DFT results

a freestanding HfO₂ membrane with (001) faces and 6 cation layers, derived from the monoclinic P21/c polymorph (2×1 lateral cell (53 Å²), no adsorbates, 1 substitutional Ca at Hf sites and 1 V_O, dopants in the subsurface cation layer) was studied in PBEsol on r²SCAN+rVV10 geometries (remark: not checked against measurements; includes a lasting rearrangement of the host; includes a move of the O vacancy to the surface), where its Ca incorporation energy per Ca (rock-salt CaO in, monoclinic HfO₂ out) equals 0.714 eV per Ca and its vacuum-level step change ΔΔE_vac (doped minus undoped, dopant side minus opposite side) equals -0.25 eV.
a freestanding ZrO₂ membrane with (1̄11) faces and 6 cation layers, derived from the monoclinic P21/c polymorph (Ca-doped in the top cation layer, 1 Ca on Zr sites and 1 oxygen vacancy per 44 Å², unpassivated) was studied in r²SCAN on r²SCAN+rVV10 geometries (remark: not checked against measurements), where its Ca incorporation energy per Ca (rock-salt CaO in, monoclinic ZrO₂ out) equals -0.563 eV per Ca and its vacuum-level step change ΔΔE_vac (doped minus undoped, dopant side minus opposite side) equals -0.84 eV.